Simulation summary

AuHgPb₈ in C222 ((010) plane strained biaxially by +1.5%) was studied in PBE, where its longest distance from Hg to its first shell of neighbours equals 3.232 Å and its strain normal to the (010) plane equals -1.462 %. Within r²SCAN, MgZnHgTe₃ in Imm2 ((001) plane strained biaxially by -1%) is found to have a longest distance from Hg to its first shell of neighbours of 2.832 Å and a strain normal to the (001) plane of 1.253 %. Cd₃HgS₃Se in Pm (uniaxially strained by -1.5% along [001]) was studied in PBEsol, where its longest distance from Hg to its first shell of neighbours equals 2.628 Å and its mean transverse strain equals 0.543 %. Within PBEsol, Cd₇HgS₈ in Cm ((010) plane strained biaxially by +2%) is found to have a longest distance from Hg to its first shell of neighbours of 2.565 Å and a strain normal to the (010) plane of -2.188 %. Cd2HgZnSe4 in Cm (+2% biaxial strain in the (001) plane) was studied in PBE, where its longest distance from Hg to its first shell of neighbours equals 2.729 Å and its strain normal to the (001) plane equals -2.286 %. Within PBEsol, Hg₂ZnTe₃ in C2 (uniaxially strained by +1% along [001]) is found to have a longest distance from Hg to its first shell of neighbours of 2.739 Å and a mean transverse strain of -0.357 %. HgZn₅Se₆ in Pm ((001) plane strained biaxially by -1%) was studied in r²SCAN, where its longest distance from Hg to its first shell of neighbours equals 2.630 Å and its strain normal to the (001) plane equals 0.701 %. Within PBEsol, Li₄HgGeO₄ in C2/m (P = 12 GPa) is found to have a longest distance from Hg to its first shell of neighbours of 1.983 Å and a change in volume of -11.87 %.